{"compound": "amorphous InGaZnO4 of low density (5.53 g/cm³)", "system": "O atom (bonded to 2 In, 1 Ga and 1 Zn; 3.45 Å from the defect) at an O vacancy (charge +2; the missing O was bonded to 1 In, 2 Ga and 1 Zn; nearest metals Ga at 2.1 Å, Ga at 2.2 Å, In at 2.5 Å, Zn at 2.8 Å and Ga at 3.7 Å)", "method": "HSE06 on r2SCAN geometries", "remark": "such values missed their lab check; a learned potential made the glass", "nuclear quadrupole coupling constant C_Q of ¹⁷O [MHz]": 4.78}